Computed values

We ran LDA+U on MgZn₂In₂Se₆ (P1) (remark: doubtful: it includes the strain energy of another functional's geometry) and found that its energy of mixing from Zn3In2Se6 and Mg3In2Se6 in the R3 structure is -0.169 meV/atom.